## AlFeNa<sub>2</sub>O<sub>12</sub>Si<sub>4</sub> [C2]
r²SCAN+U results
theoretical energy gap: 3.2 eV

## CaBi2O4 [C2/m]
HSE06+D3 results
theoretical energy gap: 2.9 eV

## RbKSn2O3 [R-3m]
an optimally tuned hybrid with spin-orbit coupling results
theoretical energy gap: 2.4 eV

## ordered Mg<sub>0.5</sub>Cd<sub>0.25</sub>Zn<sub>0.25</sub>S [Pmn2<sub>1</sub>]
HSE results
theoretical energy gap: 3.6 eV